Computed values

formula  space group  system  method  density of states within about 0.4 eV of the Fermi energy [states/eV per atom]  electron spin polarization in an energy window around E<sub>F</sub> [%]  net spin magnetic moment per cell [Bohr magnetons]  maximum atom-resolved spin moment [Bohr magnetons]
monoclinic VSn<sub>2</sub>NbS<sub>8</sub>  No. 10  Te atom occupying a S lattice site (Te<sub>S</sub>) (site 2 of 4), sublattice concentration 1/16  DFT-LDA  0.375  43.06  3.516  1.341